Computed values

According to LDA, h-boron nitride (space group P6₃/mmc) (+3.6% uniaxial strain along [1-100], other dimensions held) has a total energy per atom referenced to zero strain of 30.93 meV/atom and a uniaxial tensile stress (negative in compression) of 31.64 GPa.
According to r2SCAN+rVV10, Sb1 Sc1 Sn1 Te4 (space group R3m) (+2% uniaxial strain along [0001]) has a total energy per atom referenced to zero strain of 1.590 meV/atom and a uniaxial tensile stress (negative in compression) of 0.784 GPa.
According to optB88-vdW, Ge1 In1 Sb1 Se4 (space group R3m) (+4.5% shear strain between [11-20] and [0001]) has a total energy per atom referenced to zero strain of 2.933 meV/atom and a shear stress τ of 0.790 GPa.
At the r²SCAN level, K2 Se4 Ta1 Tl1 (space group I4̄2m) (-2.4% biaxial strain in the (001) plane) shows a total energy per atom referenced to zero strain of 5.215 meV/atom and an average in-plane stress (tensile positive) of -1.139 GPa.
According to rVV10, WMo3Se4Te4 (space group P3m1) (+2.25% shear strain between [1-100] and [11-20]) has a total energy per atom referenced to zero strain of 1.984 meV/atom and a shear stress τ of 1.183 GPa.
At the r²SCAN level, LiZrPtGa (space group F-43m) (+4.5% biaxial strain in the (001) plane) shows a total energy per atom referenced to zero strain of 33.08 meV/atom and an average in-plane stress (tensile positive) of 7.431 GPa.
At the PET-OMat-S (machine-learned potential) level, Ga3 P1 Sb2 (space group P3m1) (+1.5% shear strain between [0001] and [11-20]) shows a total energy per atom referenced to zero strain of 0.456 meV/atom and a shear stress τ of 0.382 GPa.
At the SevenNet-0+D3(BJ) (machine-learned potential) level, O1 Sb2 Sr4 (space group I4mm) (-1% uniaxial strain along [001]) (remark: doubtful) shows a total energy per atom referenced to zero strain of 0.564 meV/atom and a uniaxial tensile stress (negative in compression) of -0.610 GPa.
According to r²SCAN, InAl2NP2 (space group I-4m2) (+0.75% shear strain between [100] and [001]) has a total energy per atom referenced to zero strain of 0.183 meV/atom and a shear stress τ of 0.444 GPa.
According to WC, cubic KTO (+0.75% biaxial strain in the (110) plane) has a total energy per atom referenced to zero strain of 1.772 meV/atom and an average in-plane stress (tensile positive) of 2.972 GPa.
At the PBEsol+D3(BJ) level, MgO (space group Fm-3m) (+3% shear strain between [001] and [110]) shows a total energy per atom referenced to zero strain of 4.171 meV/atom and a shear stress τ of 4.420 GPa.
At the PET-OMat-S+D3(BJ) (machine-learned potential) level, Rb4SeTe (space group R-3m) (-3.6% biaxial strain in the (11-20) plane, other dimensions held) shows a total energy per atom referenced to zero strain of 12.79 meV/atom and an average in-plane stress (tensile positive) of -1.325 GPa.